Simulation summary

Pt3Co5Si8 [Cm]; optB88-vdW; calculated band gap Eg: 0.00 eV
NaScHf2O6 [I-42m], at 8 GPa; optB86b-vdW; calculated band gap Eg: 3.21 eV
YSc2InN4 [No. 119], +2% biaxial strain in the (001) plane; PBE; calculated band gap Eg: 0.75 eV
Re2Se3Te [No. 156], on the lattice of W2Se3Te; PBE+D3(BJ); calculated band gap Eg: 0.00 eV